Simulation summary

H3F2 in P1, pressure: 6 GPa / vdW-DF-cx / calculated smallest direct gap: 8.919 eV
Al2NP in Pmn21, pressure: 6 GPa / HSE / calculated smallest direct gap: 1.189 eV